Q: What does HSE06+D3 give for BaIn2SiSeS5 (P31)?
A: The net spin moment is 0.00 μB per atom.

Q: What does r2SCAN+D4 give for AlTiTe3Cl (Pm)?
A: The net spin moment is 0.00 μB per atom.

Q: What does r2SCAN+rVV10 give for CrV5F24 (P-1) (remark: the magnetic order is undecided)?
A: The net spin moment is 0.10 μB per atom.

Task: estimate the r²SCAN result for Ba9Fe3N10 (P63/m, hexagonal).
Answer: net spin moment 0.00 μB per atom

Task: estimate the HSE06 result for Mn7O8 (Fm-3m, cubic) (remark: the magnetic order is undecided).
Answer: net spin moment 0.20 μB per atom

Task: estimate the r²SCAN result for CdAl2S4 (Pnma, orthorhombic).
Answer: net spin moment 0.00 μB per atom

Q: What does r²SCAN give for LiGdAg3Ir3(SO4)8 (P-1) (remark: the magnetic order is undecided)?
A: The net spin moment is 0.15 μB per atom.

Q: What does r2SCAN+rVV10 give for LiNbMoO6 (P-421m, tetragonal)?
A: The net spin moment is 0.00 μB per atom.

Q: What does r2SCAN+rVV10 give for Ta2Mo2O11 (C2/m, monoclinic)?
A: The net spin moment is 0.00 μB per atom.

Task: estimate the r²SCAN result for Ta3GaSi5 (C2, monoclinic).
Answer: net spin moment 0.00 μB per atom

Q: What does r²SCAN give for Rh3S8 (R-3, rhombohedral)?
A: The net spin moment is 0.00 μB per atom.

Q: What does r²SCAN give for Pt8Si3S (P4/nmm, tetragonal)?
A: The net spin moment is 0.00 μB per atom.

Q: What does r2SCAN+U give for NaNi2O4 (P21/m) (remark: the magnetic order is undecided)?
A: The net spin moment is 0.14 μB per atom.

Q: What does r²SCAN give for rhombohedral AlF3?
A: The net spin moment is 0.00 μB per atom.

Task: estimate the r²SCAN result for Ag2MnCrSe4 (R3m) (remark: the magnetic order is undecided).
Answer: net spin moment 0.88 μB per atom

Q: What does r²SCAN give for ThHfN2 (R-3m)?
A: The net spin moment is 0.00 μB per atom.

Q: What does r2SCAN+rVV10 give for Ga4SbP3 (P63mc)?
A: The net spin moment is 0.00 μB per atom.

Task: estimate the r²SCAN result for NiGaSb (R-3m).
Answer: net spin moment 0.00 μB per atom

Task: estimate the r2SCAN+rVV10 result for Sb3Te2S (P-3m1, trigonal).
Answer: net spin moment 0.00 μB per atom

Q: What does r2SCAN+rVV10 give for CsLiZn12Al2 (Cm, monoclinic)?
A: The net spin moment is 0.00 μB per atom.

Q: What does LDA give for CuAu3Al2 (Pmn21, orthorhombic)?
A: The net spin moment is 0.00 μB per atom.

Task: estimate the r²SCAN result for Sc9Ti11Si12 (P-62m, hexagonal).
Answer: net spin moment 0.22 μB per atom

Task: estimate the r²SCAN result for Ba2Pd3Ge (R-3m).
Answer: net spin moment 0.00 μB per atom

Task: estimate the r²SCAN result for CsZr27Bi18N18 (P3m1).
Answer: net spin moment 0.00 μB per atom